r2SCAN with HSE06 band edges run on barium peroxide (space group C2/c), N incorporated on the O sublattice (N_O), in equilibrium with the phases into which the crystal would decompose finished: defect formation energy with E_F halfway between the VBM and CBM = 2.11 eV
HSE06 run on kesterite-type copper magnesium tin selenide, H interstitial (H_i) finished: E(0/+1) - E_VBM = 0.96 eV, E_CBM - E(0/+1) = 0.01 eV